Task: estimate the HSE06 result for a substitutional tungsten dopant in diamond-cubic Ge (space group Fd-3m, no. 227) (at the measured lattice, charge -1, spin 1/2, about D2d symmetry, nucleus: W with 4 Ge at 2.44 to 2.45 Å, part of the defect and with the most spin) (remark: transition-metal guests' couplings missed their lab check; the orbital term is left out, and may be large; the isotropic part lacks core polarization; in a test radical the isotropic part was over 25% off the all-electron value).
Answer: anisotropic ¹⁸³W hyperfine coupling constant b (A∥ = a + 2b) 18.4 MHz